DFT results

SeO2 in Pmc2_1, +3% [010] uniaxial strain; HSE06+D3; length of lattice vector a: 5.065 Å; b: 4.636 Å; unit-cell edge length c: 7.675 Å; density: 4.090 g/cm3; mean NN distance: 1.675 Å; shortest O–neighbor distance in the first coordination shell: 1.616 Å; vs experiment: unstrained SeO2 (selenolite, tetragonal, P42/mbc): density = 4.161 g/cm³ (299 K, X-ray diffraction)
Ge2Si3C3 in P3m1; r2SCAN meta-GGA; length of lattice vector a: 3.241 Å; unit-cell edge length c: 11.34 Å; density: 4.275 g/cm3; mean NN distance: 1.989 Å; shortest Si–neighbor distance in the first coordination shell: 1.893 Å; longest Si bond length in the first coordination shell: 2.333 Å
CaO2 in Cmcm, (001) biaxial strain, ε = +3%; HSE06 hybrid DFT; length of lattice vector a: 4.745 Å; b: 8.375 Å; unit-cell edge length c: 4.526 Å; density: 2.662 g/cm3; mean NN distance: 1.790 Å; shortest Ca–neighbor distance in the first coordination shell: 2.388 Å; vs experiment: unstrained CaO2 (I4/mmm): density = 3.23 g/cm³
HgZnSTe in R3m; r2SCAN meta-GGA; length of lattice vector a: 4.235 Å; unit-cell edge length c: 42.04 Å; density: 6.495 g/cm3; mean NN distance: 2.504 Å